Simulation summary

When the gas-phase dissociative electron attachment e⁻ + SiH3(StBu) → SiH2(StBu)⁻ + H is calculated with B2GP-PLYP-D3(BJ)//ωB97X-D3(BJ) (remark: not checked against measurements), the thermochemical threshold energy at 0 K is 2.08 eV.
When the dipolar dissociation (DD) channel e⁻ + AlHFCl → Cl⁻ + [AlHF]⁺ + e⁻ (gas phase) is calculated with CCSD(T)//ωB97X-D3(BJ) (remark: not checked against measurements), the thermochemical threshold energy at 0 K is 9.29 eV.
We ran PBE0-D3(BJ)//ωB97X-D3(BJ) on the gas-phase dissociative electron attachment e⁻ + Si(nPr)(OMe) → Si(nPr)⁻ + OCH3 (remark: not checked against measurements) and found that its thermochemical threshold energy at 0 K is 3.47 eV.
When the gas-phase ion-pair formation e⁻ + pyrrolidine → C4H8N⁺ (SMILES [CH]1CCCN1) + H⁻ + e⁻ is calculated with CCSD(T)//ωB97X-D3(BJ) (remark: not checked against measurements), the thermochemical threshold energy at 0 K is 8.37 eV.
When the gas-phase dissociative electron attachment e⁻ + NEtMe → C2H5⁻ + NMe (parent molecule: ethylmethylaminyl radical) is calculated with CCSD(T)//ωB97X-D3(BJ) (remark: not checked against measurements), the thermochemical threshold energy at 0 K is 3.30 eV.
When the gas-phase dissociative electron attachment e⁻ + SnMe2F2 → SnMeF2 + CH3⁻ is calculated with PBE0-D3(BJ)//ωB97X-D3(BJ) (remark: not checked against measurements), the thermochemical threshold energy at 0 K is 2.92 eV.
When the gas-phase dissociative ionization e⁻ + Me-amd → CH3NCNCH3⁺ + CH3 + 2 e⁻ (parent molecule: the neutral radical of the N,N'-dimethylacetamidinato ligand) is calculated with CCSD(T)//ωB97X-D3(BJ) (remark: not checked against measurements), the thermochemical threshold energy at 0 K is 9.88 eV.
We ran ωB97M-V//ωB97X-D3(BJ) on the gas-phase ion-pair formation e⁻ + ZnCl2(py) → ZnCl(py)⁺ + Cl⁻ + e⁻ (py: pyridine) (remark: not checked against measurements) and found that its thermochemical threshold energy at 0 K is 6.76 eV.
We ran ωB97M-V//ωB97X-D3(BJ) on the dipolar dissociation (DD) channel e⁻ + HOI → H⁻ + [IO]⁺ + e⁻ (gas phase) (remark: not checked against measurements) and found that its thermochemical threshold energy at 0 K is 13.19 eV.
When the gas-phase dissociative electron attachment e⁻ + FeOCl → FeO + Cl⁻ is calculated with ωB97M-V//ωB97X-D3(BJ) (remark: not checked against measurements; the double hybrid and the other functionals disagree; a ground state's spin is unsure), the thermochemical threshold energy at 0 K is 0.36 eV.
We ran r²SCAN-D4//ωB97X-D3(BJ) on the dissociative (e,2e) reaction of gas-phase BiI yielding Bi⁺ and atomic I (remark: not checked against measurements; an atom's spin-orbit lowering may be too small) and found that its thermochemical threshold energy at 0 K is 9.68 eV.
When the gas-phase dissociative ionization e⁻ + NbFCl2 → NbCl2 + F⁺ + 2 e⁻ is calculated with CCSD(T)//ωB97X-D3(BJ) (remark: not checked against measurements), the thermochemical threshold energy at 0 K is 23.13 eV.
We ran B2GP-PLYP-D3(BJ)//ωB97X-D3(BJ) on the gas-phase ion-pair formation e⁻ + Rh(EtCp) → Rh⁺ + EtCp⁻ + e⁻ (remark: not checked against measurements; an atom's spin-orbit lowering may be too small) and found that its thermochemical threshold energy at 0 K is 8.85 eV.
We ran PBE0-D3(BJ)//ωB97X-D3(BJ) on the gas-phase dissociative ionization e⁻ + Sc(SiMe3)Cl2 → ScCl2⁺ + SiMe3 + 2 e⁻ (remark: not checked against measurements) and found that its thermochemical threshold energy at 0 K is 9.32 eV.
When the gas-phase dissociative ionization e⁻ + BCl2(OiPr) → BCl(OiPr) + Cl⁺ + 2 e⁻ is calculated with ωB97M-V//ωB97X-D3(BJ) (remark: not checked against measurements), the thermochemical threshold energy at 0 K is 18.22 eV.
We ran ωB97M-V//ωB97X-D3(BJ) on the gas-phase ion-pair formation e⁻ + AlCl2(NHMe) → AlCl2⁻ + NHMe⁺ (rearranged) + e⁻ (remark: not checked against measurements) and found that its thermochemical threshold energy at 0 K is 7.83 eV.
When the gas-phase dissociative electron attachment e⁻ + SnMe2I → SnMeI + CH3⁻ is calculated with r²SCAN-D4//ωB97X-D3(BJ) (remark: not checked against measurements), the thermochemical threshold energy at 0 K is 1.47 eV.
We ran ωB97M-V//ωB97X-D3(BJ) on the gas-phase dissociative electron attachment e⁻ + GeH(NMe2) → GeH + NMe2⁻ (remark: not checked against measurements) and found that its thermochemical threshold energy at 0 K is 2.80 eV.
When the dipolar dissociation (DD) channel e⁻ + IrOBr4 → O⁻ + [IrBr4]⁺ + e⁻ (gas phase) is calculated with PBE0-D3(BJ)//ωB97X-D3(BJ) (remark: not checked against measurements), the thermochemical threshold energy at 0 K is 10.30 eV.
We ran ωB97M-V//ωB97X-D3(BJ) on the gas-phase dissociative ionization e⁻ + ZrCl4(NMe3) → ZrCl4 + NMe3⁺ + 2 e⁻ (remark: not checked against measurements) and found that its thermochemical threshold energy at 0 K is 8.79 eV.
We ran r²SCAN-D4//ωB97X-D3(BJ) on the dissociative attachment of a free electron to SiCl2(CO) (gas phase, products SiCl(CO)⁻ and Cl) (remark: not checked against measurements) and found that its thermochemical threshold energy at 0 K is 1.79 eV.
When SiI2⁺ formation from gas-phase SiOI2 (e⁻ + SiOI2 → SiI2⁺ + O + 2e⁻) is calculated with B2GP-PLYP-D3(BJ)//ωB97X-D3(BJ) (remark: not checked against measurements), the thermochemical threshold energy at 0 K is 14.10 eV.
We ran PBE0-D3(BJ)//ωB97X-D3(BJ) on the gas-phase dissociative ionization e⁻ + MoOCl(NEtMe) → MoOCl⁺ + NEtMe + 2 e⁻ (remark: not checked against measurements; a ground state's spin is unsure) and found that its thermochemical threshold energy at 0 K is 11.63 eV.
When the gas-phase DEA channel GeCl4(NH3) + e⁻ → GeCl4⁻ + NH3 is calculated with PBE0-D3(BJ)//ωB97X-D3(BJ) (remark: not checked against measurements), the thermochemical threshold energy at 0 K is -1.81 eV.